First-principles data

Mo/Rh/Os(0001) surface (one Mo layer) with adsorbed oxygen by RPA (GPAW, k points: 12) => O adsorption energy from 1/2 to 1 ML -3.79 eV
Rh Σ5(210) grain boundary with O at interstitial site 1 by r2SCAN (VASP, on a learned potential's structure, cutoff ev: 450, mesh ang: 32, semicore: True) => segregation energy per defect -1.47 eV
substitutional B on Si site 10 (6 Ti and 1 Si neighbors) in the film of the amorphous Ti0.50Si0.50/Si contact (sample 17) by r2SCAN (our DFT code, on VASP's structure, k points: 4) => segregation energy from the bulk -0.66 eV, shift of the electron barrier 0.027 eV
O migration along Si⁰–Si²⁺–O at the Si(001)/SiO2 interface (model A, entry 12, Si–Si distance 2.33 Å, Si–O–Si angle 138°) by r2SCAN (VASP, relaxed, mesh: 1, repeats: 2x2x1) => formation energy relative to the atom in crystalline Si -0.51 eV
P in a void of the film (site 2, with 3 Zr and 3 Si as neighbours) at a contact of amorphous Zr0.50Si0.50 on Si, sample 2 by r2SCAN (VASP, relaxed, k points: 4) => segregation energy from the bulk -1.42 eV, shift of the electron barrier 0.221 eV, volume added by the dopant -3.73 Å³
O-covered Ir(111) prepared by dosing 100 L of O2 at 300 K by PET-MAD (a learned potential) => adsorption energy of the last O atoms -2.13 eV, mean O adsorption energy -2.44 eV
boron diffusion via Si⁰–Si³⁺–S, with S on the O site, in Si(110)/SiO2 interface model E (entry 1: d(Si–Si) = 2.34 Å, ∠Si–O–Si = 115°) at strain ε = -3.0% and charge q = +1 by HSE06 hybrid DFT => energy change in the hop -0.280 eV, migration barrier 0.69 eV
O-covered Ti(0001) prepared by dosing 36.5 L of O2 at 300 K by kinetic Monte Carlo on the mean of r2SCAN and BEEF-vdW (remark: a bulk oxide is more stable) => oxygen coverage 0.91 ML
(21-30) boundary between ruthenium grains with interstitial oxygen impurities in cavities 1 and 2 by r2SCAN (our DFT code, on a learned potential's structure, grain ang: 14, mesh ang: 32, relaxed ang: 9) => segregation energy per defect -2.06 eV, boundary energy -0.21 J/m²
O adsorbed on monolayer Cu on Ru(0001) by r2SCAN (our DFT code, free layers: 2, k points: 12, layers: 4) => O adsorption energy at 1/4 ML -2.17 eV, O adsorption energy from 1/4 to 1/2 ML -1.06 eV
oxygen on a monolayer of Ir on Ir on Pd(111) at +0.6% strain by HSE06 (VASP, free layers: 2, k points: 12, layers: 4) => O adsorption energy at 1/4 ML -1.77 eV, change in work function at 1/4 ML 0.28 eV
In for Si in plane 3 (site 1, with 4 Si as neighbours) at a contact of amorphous Ti0.50Si0.50 on Si, sample 11 by r2SCAN (VASP, unrelaxed) => segregation energy from the bulk -0.61 eV, shift of the electron barrier 0.237 eV
Li jump along the 143° Si(II)–O–Si(II) linkage (no. 15) in Si(001)/SiO2 interface model B with total charge +1 by r2SCAN (VASP, relaxed, cutoff ev: 600, force limit: 0.015) => energy change in the hop -0.120 eV
oxygen on the Ir(111)-supported Rh monolayer following 30 L O2 exposure at 400 K by kinetic Monte Carlo on BEEF-vdW (VASP) => oxygen coverage 0.50 ML
Σ3(111) molybdenum grain boundary with sulfur segregated to interstitial site 1 by LDA (Quantum ESPRESSO, on a learned potential's structure, mesh ang: 32) => segregation energy per defect -2.00 eV, boundary energy 0.12 J/m²
Cu Σ5(210) STGB by LDA (CP2K, unrelaxed, basis: double-ζ polarised, grid ry: 600, mesh ang: 28, reach ang: 12, transmission mesh ang: 130) => specific resistance 0.139 fΩ m²